Computed values

Crystal	Symmetry	Case	Method	Remark	Result
In2CuAu3Sn3	P3m1	(11-20) surface, 4.6 Å film	r²SCAN+SOC	doubtful: it includes the strain energy of another functional's geometry	surface formation energy 0.59 J m⁻²
TaTi₇C₄	R3m	neutral carbon vacancy defect (Vac(C)) (next to 6 Ti), 24-atom simulation cell, with respect to the elemental phases	TM	doubtful: it includes the strain energy of another functional's geometry	defect formation energy 3.00 eV
NbTi₂CN₂(1 0 0)	I4mm	4.6 Å thick layer	BLYP	doubtful	electronic density of states near the Fermi level (within about 0.2 eV) 0.488 states/eV per atom
Mn2VPO7	Cm	Fe substituting for Mn, 1 in 8	DFT (PBEsol)	doubtful: the cell isn't fully relaxed	substitutional energy 1.29 eV
HgCsBrICl	P2₁/m	-	DFT (r2SCAN)	-	theoretical density 4.454 g/cc; mean distance to the closest neighbouring atom 2.766 Å; a 7.944 Å; b lattice parameter 6.658 Å; unit-cell parameter c 8.760 Å; lattice angle β of the conventional cell 112.1 degrees
CoLaGeN(1 0 0)	P4/nmm	5.7 Å thick layer	DFT (PBEsol)	-	work function 3.29 eV
BiTi₂Hf₂Sb	I4mm	-	DFT (r2SCAN)	-	formation energy from the elements -0.39 eV/atom
FeLaSi₃(1 0 0)	I4mm	8.3 Å thick layer	hybrid DFT (HSE06)	doubtful: the cells may be in different spin or electronic states, so their differences needn't come from the stated change	work function 3.88 eV
GaCuPdCa	R3m	neutral palladium antisite on the calcium site (Pd(Ca)), 32-atom simulation cell, with respect to the elemental phases	hybrid DFT (HSE06)	doubtful: it includes the strain energy of another functional's geometry	defect formation energy 1.67 eV
Ag₆Au₂Sb(0 1 0)	Immm	17.4 Å thick layer	r²SCAN+rVV10	-	surface formation energy 1.20 J m⁻²
V4ZnGeC2	P-6m2	(11-20) surface, 7.3 Å film	DFT-LDA	-	electronic density of states near the Fermi level (within about 0.2 eV) 0.867 states/eV per atom
USbTe	P4/nmm	neutral Sb vacancy, 24-atom cell, from the pure elements	DFT (r2SCAN)	doubtful: it includes the strain energy of another functional's geometry	defect formation energy 1.23 eV